DFT results

HSE06 hybrid DFT gives the Bi(Sb) defect in Y4SiSb2 in I-42d, tetragonal (1 out of 8) a density of states within about 0.4 eV of the Fermi level of 0.702 states/eV per atom. HSE06 hybrid DFT predicts that the Zn(Mg)[0] defect in Zn2MgCa5 in Fmmm, orthorhombic (32-atom simulation cell) has a density of states within about 0.4 eV of the Fermi level of 0.755 states/eV per atom. BEEF-vdW gives SnSeTe in Pnma, orthorhombic a density of states within about 0.4 eV of the Fermi level of 0.233 states/eV per atom. HSE06 hybrid DFT gives a neutral Ca vacancy in BaCa3Pd in Pm-3m (35-atom cell) a density of states within about 0.4 eV of the Fermi level of 0.743 states/eV per atom. r2SCAN meta-GGA predicts that ZnSr2GeN in P-1, triclinic has a lattice constant a of 3.804 Å, a lattice constant b of 7.164 Å and a lattice constant c of 9.031 Å. HSE06 hybrid DFT gives an AlIn2Sc5(1 0 0) slab in I4/mmm, tetragonal (film thickness 4.5 Å) (remark: doubtful: it includes the strain energy of another functional's geometry) a surface energy of 1.0 J/m². SOGGA11 gives InPS3Se in P1, triclinic a calculated widest gap near the Fermi level of 2.535 eV and a calculated gap between filled and empty levels of 2.535 eV. r2SCAN meta-GGA gives a slab cut parallel to the (100) plane of WTi2B2 (around 9 Å in thickness, indices relative to the ordered structure's axes, outermost Ti exchanged for Hf) a calculated band gap of 0.0 eV. HSE06 hybrid DFT gives Na substituting for Mo in A15 Mo3Si in Pm-3n (1 in 24) a substitution energy of 3.8 eV. r²SCAN+rVV10 predicts that the La(Mo) defect in rocksaline MoMgN2 (1 out of 8) has a substitution energy of 6.0 eV. r²SCAN+rVV10 predicts that a sheet of CoC4N2H4Cl2 in Cmmm (2 layers) has a largest spin moment on one atom of 2.594 μB. r2SCAN meta-GGA predicts that Si substituting for Al in YAlGeO5 in Pbam (1 in 4) has a substitution energy of 3.5 eV. r2SCAN meta-GGA gives Al2Pd8Hf in Immm, orthorhombic a density of states within about 0.4 eV of the Fermi level of 0.311 states/eV per atom. SevenNet-0+D3(BJ) (machine-learned potential) predicts that a free-standing 2D crystal of SnZnO3 in R3m, rhombohedral (1 monolayer) has an energy of formation of -1.4 eV per atom. r2SCAN meta-GGA predicts that Co substituting for Cr in Mo3Cr in Pm-3n (1 in 8) has a substitution energy of -0.1 eV. HSE06 hybrid DFT gives N substituting for O in Ba2TiSnO6 in Fm-3m (1 in 24) a calculated widest gap near the Fermi level of 1.971 eV, a calculated gap between filled and empty levels of 1.520 eV, a net spin moment of the cell of 1 μB and a largest spin moment on one atom of 0.570 μB.